formula; symmetry; system; theory; remark; maximum zone-center phonon frequency (no LO-TO splitting) [cm-1]
TiWN2 (titanium tungsten nitride); No. 187; at a pressure of 4 GPa; DFT (PBEsol); without LO-TO splitting; 640